Computed values

Formula; Symmetry; Method; Remark; Result
orthorhombic O8Pb3Sn; Immm; AM05; doubtful: it includes the strain energy of another functional's geometry; formation energy referenced to the P42/mnm phases of PbO2 and SnO2 10.84 meV atom⁻¹
BAlP2; P-4m2; PET-OMAD-S (machine-learned potential); -; "lattice thermal conductivity at 300 K, averaged over x, y and z 49.58 W/m-K; κL perpendicular to c at 300 K 59.07 W/m-K; c-axis lattice thermal conductivity at 300 K 30.61 W/m-K; orientation-averaged phonon thermal conductivity at 300 K for isotopically pure material 50.32 W/m-K"